First-principles data

Calculations on the vacancy–Li complex (v(Si)–Li(i)) in c-elemental silicon (charge +1, spin 1, about Cs symmetry, nucleus: Si with 3 Si at 2.31 to 2.35 Å and 1 Li at 2.46 Å, with the most spin, mean of 2 alike) with HSE06 (remark: the isotropic part lacks core polarization) yield a principal ²⁹Si hyperfine value (smallest in size) of -16.7 MHz, a principal ²⁹Si hyperfine value (middle in size) of -17.4 MHz and a principal ²⁹Si hyperfine value (largest in size) of -91.9 MHz.